Calculated properties

trigonal Ta₃Re₇ (#156)
functional: LDA
average DOS within approximately ±0.2 eV of the Fermi level: 0.928 states/eV per atom

monoclinic PtCo₃Ge₂Si₂ (#6), +1% [001] uniaxial strain
functional: r2SCAN
average DOS within approximately ±0.2 eV of the Fermi level: 0.335 states/eV per atom
energy relative to the unstrained structure: 0.758 meV/atom
uniaxial tensile stress (negative in compression): 2.098 GPa

AuAg2In2 (Aea2), at 8 GPa
functional: r2SCAN
remark: doubtful
average DOS within approximately ±0.2 eV of the Fermi level: 0.356 states/eV per atom

face-centered cubic Ta
functional: LDA (VWN)
average DOS within approximately ±0.2 eV of the Fermi level: 1.265 states/eV per atom
mean Fermi speed: 5.483 10⁵ m/s

Zn3NCl3 (Pm-3m)
functional: PBEsol
remark: doubtful
average DOS within approximately ±0.2 eV of the Fermi level: 0.028 states/eV per atom

Sc2Nb2CN3 (R-3m)
functional: WC
average DOS within approximately ±0.2 eV of the Fermi level: 0.324 states/eV per atom

orthorhombic Nb₂RhGa (#47)
functional: WC
average DOS within approximately ±0.2 eV of the Fermi level: 0.605 states/eV per atom
mean Fermi speed: 4.850 10⁵ m/s

orthorhombic La₂ScNb (#25)
functional: LAK
average DOS within approximately ±0.2 eV of the Fermi level: 1.166 states/eV per atom
mean Fermi speed: 2.741 10⁵ m/s

orthorhombic NiIn₃ (#71)
functional: LDA
average DOS within approximately ±0.2 eV of the Fermi level: 0.452 states/eV per atom

trigonal Ge₇C (#156), (0001) plane strained biaxially by -1.6%
functional: PBE
remark: doubtful: the k-mesh, or the interpolation on it, may be too coarse
average DOS within approximately ±0.2 eV of the Fermi level: 0.094 states/eV per atom

rhombohedral Si₄C₃Ge (#160)
functional: SCAN
average DOS within approximately ±0.2 eV of the Fermi level: 0.229 states/eV per atom

Re2Se3Te, sheet
functional: LDA
average DOS within approximately ±0.2 eV of the Fermi level: 0.287 states/eV per atom

BiPd (P63/mmc), +2.4% uniaxial strain along [1-100]
functional: PBEsol
average DOS within approximately ±0.2 eV of the Fermi level: 0.497 states/eV per atom
mean Fermi speed: 8.324 10⁵ m/s
energy relative to the unstrained structure: 2.047 meV/atom
uniaxial tensile stress (negative in compression): 1.193 GPa

trigonal ordered Hf₀.₅Zr₀.₅N (#164), uniaxially strained by +1.5% along [112̄0], zero transverse strain
functional: r2SCAN
average DOS within approximately ±0.2 eV of the Fermi level: 0.257 states/eV per atom
energy relative to the unstrained structure: 4.097 meV/atom
uniaxial tensile stress (negative in compression): 7.681 GPa

cubic Li₂AgBi (#216), uniaxially strained by +1.5% along [001], zero transverse strain
functional: PBEsol
average DOS within approximately ±0.2 eV of the Fermi level: 0.070 states/eV per atom
energy relative to the unstrained structure: 0.452 meV/atom
uniaxial tensile stress (negative in compression): 0.744 GPa

FeCo2 (P-6m2)
functional: PBEsol
average DOS within approximately ±0.2 eV of the Fermi level: 1.507 states/eV per atom
spin polarisation near the Fermi level: 14.85 %
maximum site-projected spin moment: 1.646 Bohr magnetons